DFT results

| Crystal | Theory | Remark | Ru-C distance in the transition state (breaking bond) [Å] | Magnitude of the transition state's imaginary frequency (rigid slab) [cm-1] | Net Bader charge on the adsorbate in the transition state [e] | Zero-point correction to the forward barrier [eV] |
|---|---|---|---|---|---|---|
| reaction RuO(MeCp)* → RuO* + (MeCp)* on Ru(0001) | rev-vdW-DF2 | DFT didn't follow the whole path | 2.85 | 78 | -1.07 | -0.12 |